{"formula": "SrCaNBr", "sg": "R-3m", "xc": "DFT-LDA", "lowest zone-center optical phonon frequency (negative if imaginary) [cm^-1]": 55.95}
{"formula": "Lu2O2Te", "sg": "P-3m1", "xc": "HSE06 hybrid DFT", "lowest zone-center optical phonon frequency (negative if imaginary) [cm^-1]": 99.29}
{"formula": "alpha′-Ag3In", "sg": "Pm-3m", "case": "+1% uniaxial strain along [111]", "xc": "BEEF-vdW", "remark": "doubtful: the k-mesh, or the interpolation on it, may be too coarse; without LO-TO splitting", "highest phonon wavenumber at q = 0 (without LO–TO splitting) [cm^-1]": 134}
{"formula": "Mg2Si", "sg": "P4/nmm", "xc": "r2SCAN meta-GGA", "a-axis lattice constant [Å]": 4.160, "c [Å]": 6.870, "crystal density [g/cc]": 2.143, "mean distance to the closest neighbouring atom [Å]": 2.682, "measured": "Mg2Si (cubic, Fm-3m): density = 1.99 g/cm³ (298 K)"}